Simulation summary

## β-silicon nitride, P_Si-O_N associate
r2SCAN meta-GGA results
Eb for O_N⁺ + P_Si⁺ -> (O_N-P_Si)²⁺ (> 0 is attractive): -1.28 eV

## CdGaPS (space group R3m), interstitial H
HSE06 hybrid DFT results
(-/+) charge transition level above the VBM: 1.76 eV
(-/+) charge transition level below the CBM: 0.37 eV